Calculated properties

InCoSb (F-43m)
functional: HISS
density of states N(E) averaged over approximately E_F ± 0.4 eV: 0.435 states/eV per atom

IrPt₃Si₄ (Pm, monoclinic), Ag-on-Pt substitution (Ag_Pt) (site 3 of 3), 8.33% Ag doping
functional: r2SCAN meta-GGA
length of lattice vector a: 5.533 angstrom
b: 3.589 angstrom
lattice parameter c: 6.007 angstrom
average of the 10 shortest interatomic distances from the doping site: 2.690 angstrom
relative variation of the volume per atom: 0.532 %

Y₂Sc₅AlN₈ (C2/m, monoclinic), O-on-N substitution (O_N) (next to 4 Sc and 2 Y), 1/16 substitution
functional: HSE06 hybrid DFT
theoretical widest gap in the density of states around E_F: 1.283 eV
theoretical gap between the highest occupied and lowest unoccupied levels: 0.000 eV

Ba₂AuP (R3m, rhombohedral)
functional: HSE06 hybrid DFT
ΔH_f: -0.9 eV/atom

RuCoGaSi (F4̄3m, cubic), neutral Ga antisite on the Si site (Ga_Si), 32-atom simulation cell
functional: BLYP
density of states N(E) averaged over approximately E_F ± 0.4 eV: 0.406 states/eV per atom

Ba₈IrO₂ (P1̄, triclinic), neutral Ba vacancy defect (Vac_Ba) (9-fold site), 33-atom simulation cell
functional: r2SCAN meta-GGA
displacement d_max of the most displaced host atom: 0.827 angstrom

Y2CuSe (Cmcm), (100) surface, 15.4 Å film
functional: GGA-PBEsol
E_vac − E_F: 2.9 eV

RuFeP₂ (Pmc2₁, orthorhombic), neutral P antisite on the Ru site (P_Ru), 32-atom simulation cell
functional: GGA-PBEsol
mean radial displacement of the defect's first coordination shell (positive outward): 0.067 angstrom
displacement d_max of the most displaced host atom: 0.286 angstrom